Computed values

CdBe2Se3 [Fdd2], electrons by HSE06 + spin-orbit coupling -> peak thermoelectric power factor per relaxation time at 300 K 6.1 ×10¹⁰ W/(m K² s), peak thermoelectric power factor per relaxation time at 600 K 19 ×10¹⁰ W/(m K² s), peak thermoelectric power factor per relaxation time at 900 K 33 ×10¹⁰ W/(m K² s)
monoclinic MnCaGe<sub>2</sub>O<sub>6</sub> [C2/c], at 300 K by r²SCAN+U -> frequency at 50% cumulative lattice thermal conductivity 68 1/cm, frequency at 90% cumulative lattice thermal conductivity 216 1/cm
Cd2Ge2As3P [C2], at 600 K by r²SCAN+rVV10 -> size of cubic forces relative to harmonic forces in per cent for classical thermal motion 26, % of heat-carrying phonon scattering from 4ph processes 22, coherence contribution to lattice thermal conductivity in percent 3
chalcopyrite silver indium disulfide, p-type carriers by HSE06 + spin-orbit coupling -> thermoelectric power (TEP) at 600 K with doping of 1e+18 per cubic centimetre 649 uV/K, thermoelectric power (TEP) at 600 K with doping of 1e+19 per cubic centimetre 452 uV/K, thermoelectric power (TEP) at 600 K with doping of 1e+20 per cubic centimetre 268 uV/K, thermoelectric power (TEP) at 600 K with doping of 1e+21 per cubic centimetre 124 uV/K